Calculated properties

WAlO4 (tungsten aluminum oxide) (Cmmm, orthorhombic), Lu substituting for W, Lu doping level: 25% / hybrid DFT (HSE06) / density of states within about 0.4 eV of the Fermi level 0.114 states/eV per atom
intermetallic MgYNiCu (F-43m, cubic), neutral antisite Mg on the Cu sublattice, 32-atom supercell / DFT (LDA) / density of states within about 0.4 eV of the Fermi level 0.682 states/eV per atom
Ca2B2SiO7 (P-421m), (100) surface, 3.5 Å film / HSEsol / computed band gap 5.62 eV
Mo3WS7Se (Cm, monoclinic) / DFT (LDA) / computed widest gap near the Fermi level 0.805 eV / computed gap between filled and empty levels 0.805 eV
TaSn3Se8 (P-3m1), neutral Se-on-Sn antisite (site 1 of 2), 36-atom cell, from the pure elements / vdW-DF-C09 (remark: doubtful: it includes the strain energy of another functional's geometry) / formation energy 1.54 eV
Ba6PdN (barium palladium nitride) (R-3, rhombohedral), C substituting for N, 1 of 4 replaced / HSEsol / density of states within about 0.4 eV of the Fermi level 0.802 states/eV per atom
intermetallic Mg5Pt2(001) surface (C2/c, monoclinic), 7.5 Å thick film / HISS / computed band gap 0.00 eV
intermetallic PtCu2, slab model of the (001) surface, approx. thickness 11 Å, Fe instead of the outermost Cu / DFT-PBEsol / computed band gap 0.00 eV
intermetallic Sr2Ca4La (P3m1, trigonal) / DFT-PBEsol / density of states within about 0.4 eV of the Fermi level 1.430 states/eV per atom
Sc3In2GaN6 (scandium indium gallium nitride) (P-3m1, trigonal), C substituting for N (next to 3 Ga and 3 In), 1 of 18 replaced / BEEF-vdW / net spin moment of the cell 0.991 μB / largest spin moment on one atom 0.216 μB
GdVO4 (I41/amd), W substituting for V, 25% W / DFT-PBEsol (remark: doubtful) / net spin moment of the cell 27.39 μB / largest spin moment on one atom 6.772 μB
Nb4BSi (P4/mcc, tetragonal), W substituting for Nb, 1 of 16 replaced / hybrid DFT (HSE06) (remark: doubtful: the cells may differ in a second way, such as a distortion that only some of them made, so their differences needn't come from the stated change) / density of states within about 0.4 eV of the Fermi level 0.359 states/eV per atom
GdInO3 (P63cm) / DFT (r2SCAN) / largest spin moment on one atom 6.750 μB
Al4Ga6P8SbAs (Pm, monoclinic) / DFT-PBEsol / volume 21.3 Å³ per atom
TiPdSi (titanium palladium silicide) (Pnma, orthorhombic), (010) surface plane, 3.7 Å thick film / r2SCAN+D3(BJ) / surface energy 2.41 J/m²
Sb6S4Te5, neutral Sb monovacancy (site 5 of 6) in a sheet, 30-atom supercell / rev-vdW-DF2 (remark: doubtful) / work function 5.29 eV
CdZn3Se2Te2 (R3m), (11-20) surface, 8.4 Å film / DFT-PBEsol / ionization energy 5.44 eV
intermetallic TiMoAl2 (Imm2, orthorhombic) / DFT (r2SCAN) / volume 15.5 Å³ per atom
copper zinc silicon selenide (Cu2ZnSiSe4) (Pmn21, orthorhombic), Ni substituting for Si, 1 of 4 replaced / DFT (r2SCAN) (remark: doubtful: the moment doesn't fit the electron count, so bands are partly filled on this k-mesh) / net spin moment of the cell 2.178 μB / largest spin moment on one atom 1.254 μB
magnesium silicide (Mg2Si) (P-62m, hexagonal), (10-10) surface plane, 18.2 Å thick film / mTASK / density of states within about 0.2 eV of the Fermi level 0.124 states/eV per atom
Co2PtSi2, (100) film, about 13 Å thick (on the ordered crystal's own axes), with Ru for the outermost Co / DFT (r2SCAN) / density of states within about 0.2 eV of the Fermi level 0.607 states/eV per atom
α-germanium monotelluride, Cr substituting for Ge, Cr doping level: 6.25% / DFT (r2SCAN) / net spin moment of the cell 4 μB / largest spin moment on one atom 3.978 μB
V2PdAgS4 (vanadium palladium silver sulfide) (P-3m1, trigonal), (11-20) surface plane, 4.7 Å thick film / r2SCAN+rVV10 / density of states within about 0.2 eV of the Fermi level 0.700 states/eV per atom
Sc2AsS (R-3m), (11-20) surface, 9.3 Å film / DFT-PBEsol / surface energy 1.30 J/m²
SrAu2SnS4 (I222), (100) surface, 9.7 Å film / hybrid DFT (HSE06) / electron affinity 3.71 eV
AlB2-type MgB2 (P6/mmm), Co substituting for Mg, 1 in 8 / DFT (LDA) / density of states within about 0.4 eV of the Fermi level 0.245 states/eV per atom
intermetallic Y2Pt2Sn (P4/mbm, tetragonal) / PET-OMAD-S (machine-learned potential) / bulk modulus 105 GPa
Ca4Bi2O (I4/mmm) / B1WC / computed widest gap near the Fermi level 1.643 eV / computed gap between filled and empty levels 1.643 eV
Pd2P (palladium phosphide) (Fm-3m, cubic) / DFT (r2SCAN) / volume 15.3 Å³ per atom
Co2NiGa3 (P-3m1), (10-10) surface, 3.5 Å film / DFT (r2SCAN) / magnetic moment 0.48 μB per atom
intermetallic WPt3Cu2 (P4/mmm, tetragonal) / DFT (r2SCAN) / density of states within about 0.4 eV of the Fermi level 0.576 states/eV per atom
intermetallic Ca3Mg4 (I4/mmm, tetragonal) / MEAM (force field) (remark: doubtful: it relaxed to a cell whose proportions differ from the given one's by over 8%) / elastic constant C44 19.71 GPa / Poisson's ratio (Hill average) 0.277